First-principles data

Within PET-MAD-S 1.6 (machine-learned potential), TiN (titanium mononitride) is found to have a formation energy from the elements of -2.0 eV atom⁻¹. In the lab, it shows a formation enthalpy of -337.86 kJ/mol, or -1.7508 eV/atom (298 K).
Within DFT (PBE), HfO₈Ti₂V (space group Cmmm) ((010)-plane biaxial strain: -1.6%) (remark: doubtful: the average over energy may be far from the value at the Fermi level itself, and can even change the other way) is found to have a density of states within about 0.4 eV of the Fermi energy of 0.260 states/eV per atom and a spin polarisation near the Fermi level of 93.32 %.